Within harmonic transition-state theory on optB88-vdW//rev-vdW-DF2, scission of HCHO* into CH₂* and O* on the (011) face of PtSi terminated by Si (axes b < a < c) (remark: the same calculation in rev-vdW-DF2 missed its lab check on barriers) is found to have a log10 of the forward rate constant in s⁻¹ (200 °C) of 3.1, a log10 of the forward rate constant in s⁻¹ (300 °C) of 5.0, a log10 of the forward rate constant in s⁻¹ (400 °C) of 6.3 and a log10 of the reaction probability per collision from the gas (300 °C) of 0.0. Within harmonic transition-state theory on optB88-vdW//rev-vdW-DF2, the reaction SiN* → N* + Si* on Ru(0001) (remark: the same calculation in rev-vdW-DF2 missed its lab check on barriers) is found to have a log10 of the forward rate constant in s⁻¹ (200 °C) of 8.9, a log10 of the forward rate constant in s⁻¹ (300 °C) of 9.6, a log10 of the forward rate constant in s⁻¹ (400 °C) of 10.0 and a log10 of the backward rate constant in s⁻¹ (300 °C, per site at unit coverages) of 5.4. Within harmonic transition-state theory on r²SCAN+rVV10//rev-vdW-DF2, cleavage of Ti(C₂H₄)F₃* into TiF₃* and C₂H₄* on γ-TiAl(110) terminated by Al (remark: the same calculation in rev-vdW-DF2 missed its lab check on barriers; the slab's lower magnetic state isn't used) is found to have a log10 of the forward rate constant in s⁻¹ (200 °C) of 3.2, a log10 of the forward rate constant in s⁻¹ (300 °C) of 4.9 and a log10 of the forward rate constant in s⁻¹ (400 °C) of 6.1. the reaction CCHCHCCCHO* → CCHCHCCCO* + H* on Rh(211) was studied in harmonic transition-state theory on RPBE//rev-vdW-DF2, where its log10 of the forward rate constant in s⁻¹ (200 °C) equals 5.9, its log10 of the forward rate constant in s⁻¹ (300 °C) equals 7.1, its log10 of the forward rate constant in s⁻¹ (400 °C) equals 8.0 and its log10 of the backward rate constant in s⁻¹ (300 °C, per site at unit coverages) equals 7.1. the splitting of surface-bound Si₃H₈ into surface-bound SiH₃SiH₂SiH₂ and one hydrogen adatom on the nickel/silicon-terminated (010) face of NiSi (b the shortest axis, c the longest) was studied in harmonic transition-state theory on optB88-vdW//rev-vdW-DF2 (remark: the same calculation in rev-vdW-DF2 missed its lab check on barriers; an adsorbate has partly split; the barrier may be too low, as DFT didn't follow the whole path), where its log10 of the forward rate constant in s⁻¹ (200 °C) equals 11.0, its log10 of the forward rate constant in s⁻¹ (300 °C) equals 11.4 and its log10 of the forward rate constant in s⁻¹ (400 °C) equals 11.8. the surface reaction SiCH₃* + H* → CH₄* + Si* on the Si-terminated NbSi₂(10-12) surface was studied in harmonic transition-state theory on rev-vdW-DF2 (remark: this method missed its lab check on barriers), where its log10 of the forward rate constant in s⁻¹ (200 °C, per site at unit coverages) equals -10.3, its log10 of the forward rate constant in s⁻¹ (300 °C, per site at unit coverages) equals -6.2, its log10 of the forward rate constant in s⁻¹ (400 °C, per site at unit coverages) equals -3.3 and its log10 of the backward rate constant in s⁻¹ (300 °C, per site at unit coverages) equals -2.3. Within harmonic transition-state theory on optB88-vdW//rev-vdW-DF2, Ti(NH)Cl₃* dissociation into TiCl₃* and NH* on the N/Ti-terminated TiN(100) surface (remark: the same calculation in rev-vdW-DF2 missed its lab check on barriers) is found to have a log10 of the forward rate constant in s⁻¹ (200 °C) of -13.5, a log10 of the forward rate constant in s⁻¹ (300 °C) of -8.9, a log10 of the forward rate constant in s⁻¹ (400 °C) of -5.6 and a log10 of the backward rate constant in s⁻¹ (300 °C, per site at unit coverages) of 6.8. the elementary step CNH₂* → NH₂* + C* on Al₃Ta(110) with Al termination was studied in harmonic transition-state theory on RPBE//rev-vdW-DF2, where its log10 of the forward rate constant in s⁻¹ (200 °C) equals 5.2, its log10 of the forward rate constant in s⁻¹ (300 °C) equals 6.6 and its log10 of the forward rate constant in s⁻¹ (400 °C) equals 7.6. Within harmonic transition-state theory on rev-vdW-DF2, the bond scission of adsorbed NH₂N that gives NHN* and H* on molybdenum (110) (remark: this method missed its lab check on barriers) is found to have a log10 of the forward rate constant in s⁻¹ (200 °C) of 3.9, a log10 of the forward rate constant in s⁻¹ (300 °C) of 5.6, a log10 of the forward rate constant in s⁻¹ (400 °C) of 6.7 and a log10 of the backward rate constant in s⁻¹ (300 °C, per site at unit coverages) of -1.4. Within harmonic transition-state theory on RPBE//rev-vdW-DF2, the Ta(NH₂)F₄*-to-Ta(HF)(NH)F₃* step on an ε-TaN(10-11) slab terminated by N atoms is found to have a log10 of the forward rate constant in s⁻¹ (200 °C) of -2.2, a log10 of the forward rate constant in s⁻¹ (300 °C) of 0.6, a log10 of the forward rate constant in s⁻¹ (400 °C) of 2.5 and a log10 of the backward rate constant in s⁻¹ (300 °C) of 5.8. Within harmonic transition-state theory on r²SCAN+rVV10//rev-vdW-DF2, the reaction SiH2Cl* → SiHCl* + H* on Si-terminated TiSi(210) (axes b < c < a) (remark: the same calculation in rev-vdW-DF2 missed its lab check on barriers) is found to have a log10 of the forward rate constant in s⁻¹ (200 °C) of 10.4, a log10 of the forward rate constant in s⁻¹ (300 °C) of 10.9, a log10 of the forward rate constant in s⁻¹ (400 °C) of 11.3 and a log10 of the backward rate constant in s⁻¹ (300 °C, per site at unit coverages) of 11.5. Within harmonic transition-state theory on optB88-vdW//rev-vdW-DF2, the reaction SiClCH3* → CH3* + SiCl* on Si-terminated C54-TiSi2(111) (remark: the same calculation in rev-vdW-DF2 missed its lab check on barriers) is found to have a log10 of the forward rate constant in s⁻¹ (200 °C) of -1.0, a log10 of the forward rate constant in s⁻¹ (300 °C) of 1.4, a log10 of the forward rate constant in s⁻¹ (400 °C) of 3.1 and a log10 of the backward rate constant in s⁻¹ (300 °C, per site at unit coverages) of 6.2.